First-principles data

| crystal | symmetry | system | theory | result |
|---|---|---|---|---|
| ordered Mg0.25Cd0.25Zn0.5S | Cm, monoclinic | +2.4% (001) biaxial strain | DFT-PBEsol | total energy per atom referenced to zero strain 6.337 meV/atom; mean biaxial stress (tension positive) 1.960 GPa |
| InAlWO6 | P-31c, trigonal | - | DFT-PBEsol | C13 111.8 GPa; C33 221.5 GPa; C44 72.82 GPa; Poisson's ratio (Voigt–Reuss–Hill average) 0.297; polycrystalline longitudinal elastic wave velocity vl 6.362 km s⁻¹; polycrystalline transverse sound velocity 3.420 km s⁻¹ |
| δ′-Ti2N | I41/amd | - | DFT-PBEsol | lowest q = 0 optical phonon frequency ν_opt (minus sign if imaginary) 220.9 cm-1 |
| CsCl-type TiRu | - | +4.5% shear, axes [001] and [110] | DFT-r2SCAN | density of states N(E) averaged over approximately EF ± 0.2 eV 0.226 states/eV per atom; Fermi velocity averaged over the Fermi surface 7.468 10⁵ m/s; total energy per atom referenced to zero strain 8.363 meV/atom; shear component of the stress tensor 4.097 GPa |